PBEsol run on Zr₁₀AlSnSb₄ (No. 97) finished: DOS within ~0.4 eV of EF = 0.742 states/eV per atom, modulus of rigidity (Hill average) = 57.31 GPa, E_Hill = 148.5 GPa, C11 = 232.1 GPa, C12 = 95.43 GPa, C13 = 61.78 GPa